Computed values

r2SCAN run on La2BiAsO6 (space group Cmc2_1, orthorhombic) finished: effective mass of electrons = 1.10 mₑ
r2SCAN+rVV10 run on In7Se10 (space group R32, rhombohedral) finished: effective mass of electrons = 0.22 mₑ
r2SCAN run on Zn2Se3O8 (space group C2/c, monoclinic) finished: effective mass of electrons = 1.20 mₑ
r2SCAN+U run on NiAl2O4 (space group Cm) finished: effective mass of electrons = 20.00 mₑ
r2SCAN run on AgAuF6 (space group P312, trigonal) finished: effective mass of electrons = 1.60 mₑ
r2SCAN+rVV10 run on BiInS (space group C2/m) finished: effective mass of electrons = 0.16 mₑ
r2SCAN run on MgNbOsAl (space group F-43m) finished: effective mass of electrons = 0.34 mₑ
r2SCAN+rVV10 run on C14H4N2O8Zn2 (space group P4_2/mnm, tetragonal) finished: effective mass of electrons = 42.00 mₑ